Q: What does r²SCAN give for an O atom (neighbours Zn at 1.93 Å (which has 3 O), Zn at 2.00 Å (4 O), Zn at 2.01 Å (4 O), Zn at 2.01 Å (4 O); 2.21 Å from the defect) at an O vacancy (charge +1; the missing O was bonded to 1 In and 3 Zn; nearest metals In at 1.6 Å, Zn at 2.0 Å, Zn at 2.2 Å, Zn at 2.6 Å and Zn at 3.0 Å) in amorphous multicomponent oxide with In, Ga and Zn cations in a mole ratio of 5:1:6 (remark: not checked against measurements; a learned potential made the glass; this form is never the stable one in HSE06)?
A: The A_iso(¹⁷O) is -59.4 MHz, the principal ¹⁷O hyperfine coupling constant of smallest magnitude is -48.8 MHz, the ¹⁷O HFC tensor principal value of intermediate magnitude is -49.0 MHz and the largest-magnitude ¹⁷O A-tensor principal component is -80.4 MHz.

Task: estimate the scalar-relativistic ωB97M-V result for a pair of neutral F and Si atoms in vacuum (lowest electronic state found, head-on collision, by centre-of-mass energy) (remark: not checked against measurements).
Answer: turning-point distance for a collision energy of 1 eV 1.181 Å, turning-point distance for a collision energy of 3 eV 1.147 Å, turning-point distance for a collision energy of 10 eV 1.063 Å, turning-point distance for a collision energy of 30 eV 0.935 Å, turning-point distance for a collision energy of 100 eV 0.749 Å and turning-point distance for a collision energy of 300 eV 0.522 Å

Q: What does ωB97M(2)//PBE0-D3(BJ) give for the gas-phase reaction WBr4 → WBr3 + Br?
A: The bond dissociation enthalpy (BDE) at 298 K is 317.2 kJ mol⁻¹.

Task: estimate the rev-vdW-DF2 result for WO2* → WO* + O* on the Si-terminated tetragonal WSi2(112) surface (remark: this method missed its lab check; the surface itself rearranges).
Answer: activation energy from the adsorbed reactant 1.40 eV

Q: What does HSE06 on r²SCAN+rVV10 geometries give for a bilayer of WSSe (S-W-Se from the bottom) on MoSSe (Se-Mo-S from the bottom) in AbA BcB stacking (sites lettered from the bottom, anions in capitals, strained to a common lattice) (remark: not checked against measurements)?
A: The calculated energy band gap is 1.3 eV.

Task: estimate the optB88-vdW//rev-vdW-DF2 result for the reaction CoH* + H* → Co* + H2* on Si-terminated CoSi2(111) (remark: the same calculation in rev-vdW-DF2 missed its lab check; probably too high; only an estimate, as no saddle converged).
Answer: activation barrier from reactants adsorbed at infinite separation 0.39 eV

Q: What does ωB97M-V//ωB97X-D3(BJ) give for the SiH2⁺ + NH2 dissociation channel of isolated SiH2(NH2)⁺ (remark: not checked against measurements)?
A: The reaction energy for dissociation at 0 K is 5.82 eV.

Q: What does optB88-vdW on rev-vdW-DF2 geometries give for an ordered monolayer of the phosphonic acid C12H24F3O3P (R-PO(OH)2 → RPO3H* + ½ H2, R = 12,12,12-trifluorododecyl) on clean Cu(111) (remark: this kind of calculation missed its lab check)?
A: The grafting density σ with minimum energy per molecule (σ = 3.04, 3.64 or 4.55) is 4.55 molecules/nm².

Task: estimate the ωB97M-V without VV10//ωB97X-D3(BJ) result for gaseous Nb(NtBu)(OH)3 (name: (tert-butylimido)trihydroxoniobium).
Answer: dipole moment μ 3.28 D

Q: What does ωB97M-V//ωB97X-D3(BJ) give for the gas-phase dissociation HfEt(NMe2)3⁻ → HfEt(NMe2)2 + NMe2⁻ (remark: not checked against measurements; the ion is at best metastable)?
A: The reaction energy for dissociation at 0 K is 3.10 eV.

Task: estimate the r²SCAN-D4//PBE0-D3(BJ) result for the gas-phase reaction SnMe3(CF3) → SnMe2(CF3) + Me.
Answer: bond dissociation enthalpy (BDE) at 298 K 266.3 kJ mol⁻¹

Q: What does HSE give for orthorhombic ScGe2 (scandium digermanide) (Cmcm) (r2SCAN structure, axes c < a < b)?
A: The ballistic conductance per unit area across the (001) plane is 0.709 ×10¹⁵ S/m², the ballistic conductance per unit area across the (100) plane is 0.596 ×10¹⁵ S/m², the ballistic conductance per unit area across the (010) plane is 0.436 ×10¹⁵ S/m², the ballistic conductance per unit area across the (110) plane is 0.590 ×10¹⁵ S/m², the ballistic conductance per unit area across the (101) plane is 0.634 ×10¹⁵ S/m² and the ballistic conductance per unit area across the (011) plane is 0.704 ×10¹⁵ S/m².

Q: What does r²SCAN ΔSCF on r²SCAN+rVV10 geometries give for a surface Al atom (bonded to 9 Al, and to B of the adsorbate; 0.2 Å above the adsorbate-free surface's top heavy atom) beside intact adsorbed BCl3 on clean Al(111) (coverage 0.91 per nm²) (remark: its lab check passed, but had no case like this)?
A: The Al 2p3/2 binding energy (referenced to the Fermi level, calibrated to one measured line) is 72.40 eV, the EB(Al 2p3/2) − EB(substrate Al 2p3/2) is -0.26 eV, the initial-state part of BE(Al 2p3/2) − BE(substrate Al 2p3/2) is -0.31 eV and the relaxation contribution to the Al 2p3/2 chemical shift with respect to the substrate peak is 0.05 eV.

Task: estimate the optB88-vdW//r²SCAN+rVV10 result for MoCl5 adsorbed on a full inhibitor layer of HCOOH (bound by HCOOH + OH* → CHO2* + H2O; 4.5 per nm²) on a-Al2O3 (7.2 OH/nm²) (1.11 nm² cell) (remark: not checked against measurements; one patch of a glass that a learned potential made; the slab has a lower form).
Answer: adsorption energy for molecular (undissociated) adsorption, negative if favorable -1.47 eV

Task: estimate the r²SCAN+rVV10//rev-vdW-DF2 result for Al(N(CH3)2) adsorbed on Al-terminated θ-CuAl2(001) precovered with 13.7 O per nm² (1.46 nm² cell) (remark: the same calculation in rev-vdW-DF2 missed its lab check on clean surfaces; the surface itself rearranges; the layer rearranges into a lower form than its reference; may include a further rebuilding of the surface).
Answer: formation energy ΔEf with respect to solid aluminum and gaseous CH4, NH3 and H2 0.23 eV and adsorption energy relative to that on the clean surface (positive = destabilized) -1.01 eV

Task: estimate the rev-vdW-DF2 result for TiCpCl3 adsorbed on Al-terminated γ-TiAl(110).
Answer: adsorption-induced change in zero-point energy -0.01 eV, q_ads (Bader) -0.85 e, adsorption-induced work function change at a coverage of one adsorbate per 1.37 nm² -0.53 eV and wavenumber of the stiffest harmonic adsorbate mode 3162 cm^-1

Task: estimate the CCSD(T)//PBE0-D3(BJ) result for the gas-phase reaction Li(nacnac) → Li + nacnac (nacnac: N,N'-dimethyl-2,4-pentanediiminato) (remark: not checked against measurements).
Answer: bond dissociation enthalpy (BDE) at 298 K 395.3 kJ mol⁻¹

Task: estimate the PBE0-D3(BJ) on r²SCAN+rVV10 geometries result for the reaction Si-O + HCl → Si-Cl + H-O of one molecule with one Si-O bond in Si30C10O55H30 model of organosilicate glass (SiCOH) with a methyl-to-silicon ratio of 1:3 (at one 1.63 Å bond picked as typical, with the attacked Si bonded to 3 O and 1 C, and the leaving O to 2 Si at an angle of 144° to the bond) (remark: the same calculation in r2SCAN+rVV10 missed its lab check on reaction energies; the glass is a bond-switching model).
Answer: energy change on reaction, starting from the free gas and the gas-free glass (negative when favoured) 1.12 eV

Task: estimate the transition-state theory on r²SCAN+rVV10 result for the reaction O-[C6H11]* + MoO2Cl2 → O-MoOCl2(O[C6H11])* at a full inhibitor layer of 3-hexyne (bound by hexyne + H* → C6H11*; 2.7 per nm²) on a-TiO2 (4.1 OH/nm²) (1.46 nm² cell, gas at 10 Pa) (remark: not checked against measurements; an unconfirmed saddle; one patch of a glass that a learned potential made; the product can fall back, so it assumes a further step that takes 1 s; with estimated vibrations).
Answer: log10(net TOF / s⁻¹) at 250 °C, without competing reactions -7.6, log10(net TOF / s⁻¹) at 400 °C, without competing reactions -8.9 and log10(net TOF / s⁻¹) at 550 °C, without competing reactions -9.7

Q: What does r²SCAN give for an O atom (bonded to 1 In and 2 Ga; 3.07 Å from the defect) at an O vacancy (charge +2; the missing O was bonded to 2 In and 1 Ga; nearest metals In at 2.4 Å, Ga at 2.5 Å, In at 2.6 Å, Ga at 3.2 Å and In at 3.4 Å) in low-density non-crystalline InGaZnO4 (mass density 5.24 g/cm³) (remark: not checked against measurements; a learned potential made the glass; without the cell's charged background, about 0.2 eV higher per unit of positive charge; with the core hole its sign may differ)?
A: The initial-state O 1s core-level binding energy shift relative to the O average in the defect-free film is 1.16 eV and the defect-induced initial-state shift in the O 1s binding energy of the same atom is 1.06 eV.

Q: What does r²SCAN-D4//ωB97X-D3(BJ) give for the gas-phase ion-pair formation e⁻ + BH2(NMe2) → BH(NMe2)⁺ + H⁻ + e⁻ (remark: not checked against measurements)?
A: The 0 K thermochemical threshold energy is 10.18 eV.

Task: estimate the r²SCAN result for the 180° domain wall on the (10-10) plane in wurtzite AlN (the zigzag inversion boundary IDB*) (remark: not checked against measurements).
Answer: γDW 244.6 mJ/m², energy barrier for domain-wall motion by one step, per unit area 535.1 mJ/m² and ΔP across the domain wall 269.3 μC/cm2

Task: estimate the B3LYP-D4/C-PCM with no outer waters result for aqueous [Ni(C2H8N2)(H2O)4]²⁺ (octahedral, triplet, ligand bound by 2 amine N; ligand, in any protonation state: ethylenediamine).
Answer: maximum harmonic vibrational wavenumber 3828 cm^-1

Task: estimate the rev-vdW-DF2 result for the reaction Mo(PhEt)* → Mo(cyclo[C(CHCH3)CHCHCHCHCH])* + H* on Mo(321) (PhEt: ethylbenzene) (remark: this method puts whole depositions too far uphill).
Answer: ΔrE for separately adsorbed species -0.58 eV

Q: What does r²SCAN+rVV10 give for SiH2(NEt2)2 adsorbed on bare cubic TaN(100), distorted (coverage 0.65 per nm², intact) (remark: the thin slab distorts; the surface is metastable, as it has a lower form)?
A: The closest bonding distance of adsorbate N to surface Ta is 2.48 Å, the closest bonding distance of adsorbate H to surface Ta is 2.03 Å, the closest bonding distance of adsorbate Si to surface N is 1.74 Å, the maximum change in Si–N bond length upon adsorption is 0.135 Å, the maximum change in Si–H bond length upon adsorption is 0.126 Å and the maximum change in C–N bond length upon adsorption is 0.043 Å.

Q: What does transition-state theory with Eckart tunneling on PBE0-D3(BJ)//ωB97X-D3(BJ) (ωB97X-V for some structures) give for the addition channel of the gas-phase MoOF4 + NH3 reaction leading to Mo(NH2)(OH)F4 (remark: not checked against measurements; may be far slower at low pressure)?
A: The log10(k∞/cm³ molecule⁻¹ s⁻¹) at 100 °C is -32.3, the log10(k∞/cm³ molecule⁻¹ s⁻¹) at 200 °C is -28.3, the log10(k∞/cm³ molecule⁻¹ s⁻¹) at 300 °C is -25.6 and the log10(k∞/cm³ molecule⁻¹ s⁻¹) at 400 °C is -23.7.

Task: estimate the HSE result for Y-doped polar orthorhombic (Pca2_1) ZrO2 with Y on 6.25% of cation sites, compensating vacancies on 1.56% and uncompensated vacancies on 3.12% of the O sites (stress-free, one quasi-random Zr30Y2O61 cell) (remark: not checked against measurements).
Answer: Hill bulk modulus, BH 197 GPa and VRH shear modulus 97 GPa

Task: estimate the r²SCAN+rVV10 result for the band of the Si-Si stretch of SiH2 bonded to two Si (mixed with the motion of the slab's own bonds; the higher in wavenumber of 2 such; one mode per cell) at the reacting site before the step SiH2* → Si* + H2(g) (bridging the two atoms of one dimer (Si and Si)) on Si(001)-2×1 without spectator adsorbates (2.4 nm² cell) (remark: not checked against measurements; this method's intensities are noisy on Si and Ge, and weak ones by twofold or more).
Answer: infrared intensity I⊥ (per cell, field perpendicular to the surface plane) 0.3 km/mol

Task: estimate the ωB97M-V/SMD//B3LYP-D4 result for the wet-etch step in which HF in water breaks the B-N bond of the SiBN cluster model B(OH)2-NHSiH3 (3 further explicit waters, etchant at 1 mol/L, associative path) (remark: this method missed its lab check).
Answer: ΔEel(separated reactants → product complex) -61.3 kJ mol⁻¹

Q: What does r²SCAN give for an O atom (bonded to 2 In and 1 Ga; 1.66 Å from the defect) at interstitial H (charge +1; as a hydroxyl; nearest metals In at 2.7 Å, In at 2.8 Å, In at 2.9 Å, In at 3.0 Å and In at 3.1 Å) in amorphous multicomponent oxide with In, Ga and Zn cations in a mole ratio of 4:1:1 (remark: not checked against measurements; a learned potential made the glass; includes a lasting rearrangement of the glass; without the cell's charged background, about 0.2 eV higher per unit of positive charge; with the core hole its sign may differ)?
A: The initial-state O 1s core-level binding energy shift relative to the O average in the defect-free film is -0.16 eV and the defect-induced initial-state shift in the O 1s binding energy of the same atom is 0.27 eV.

Q: What does r²SCAN+rVV10 give for the reaction Si-Si + NH3 → Si-NH2 + H-Si of one molecule with one Si-Si bond in amorphous SiO_x (x = 1.5) in a supercell of composition Si44O66 (at one 2.36 Å bond picked for a low product, with the attacked Si bonded to 2 O and 2 Si, and the leaving Si to 2 O and 2 Si at angles of 97°, 115° and 117° to the bond, at the transition state) (remark: the glass is a bond-switching model; other bonds change too)?
A: The imaginary-mode wavenumber with the rest of the host held rigid is 1418 cm^-1, the distance of the leaving Si from the Si under attack is 2.56 Å, the Si–N distance (attacked atom to the molecule's N) is 1.78 Å, the distance of the transferred hydrogen atom from the molecule's nitrogen atom is 1.48 Å and the r(leaving Si···transferred H) is 2.23 Å.

Q: What does r²SCAN+rVV10 give for the etch step *WF3 + *F → WF4(g) (the W is an adatom, and takes F from the terrace) on W(110) with 0.9 F per nm² on its terrace (1.13 nm² cell) (remark: not checked against measurements; a structure isn't fully relaxed)?
A: The overall barrier including desorption (largest rise from any state to a later one) is 5.16 eV.